DFT results

Zn₅MgO₆ [P3m1] was studied in HSE06@PBE, where its calculated band gap E_g equals 2.8 eV.
A 2D slab of HgSnTeSe (ΔL/L_0 = +1.5% along the in-plane direction orthogonal to a shortest lattice vector, other dimensions clamped) was studied in PBE, where its calculated band gap E_g equals 0.0 eV.